DFT results

## C12H9ClN2O4 (P-1)
r²SCAN+rVV10 results
number of 2p electrons per carbon atom in filled states: 2.7
occupied C 2p band center relative to the valence band maximum: -5.02 eV
number of 1s electrons per hydrogen atom in filled states: 0.7
occupied H 1s band center relative to the valence band maximum: -5.94 eV
number of 2p electrons per oxygen atom in filled states: 4.7
occupied O 2p band center relative to the valence band maximum: -3.42 eV

## KTl3Mo2O8 (P-3m1)
r2SCAN results
number of 3p electrons per potassium atom in filled states: 5.9
occupied K 3p band center relative to the valence band maximum: -11.34 eV
number of 6s electrons per thallium atom in filled states: 1.8
occupied Tl 6s band center relative to the valence band maximum: -2.85 eV
number of 6p electrons per thallium atom in filled states: 0.5
occupied Tl 6p band center relative to the valence band maximum: -2.75 eV

## HfZr2NiRh2Al3 (Amm2)
r2SCAN results
number of 4d electrons per rhodium atom in filled states: 8.3
Rh 4d-band center vs. EF (occupied states): -3.15 eV
number of 3p electrons per aluminum atom in filled states: 2.4
Al 3p-band center vs. EF (occupied states): -3.01 eV

## C13H10N2O8 (P-1)
r²SCAN+rVV10 results
number of 2p electrons per nitrogen atom in filled states: 3.6
occupied N 2p band center relative to the valence band maximum: -5.97 eV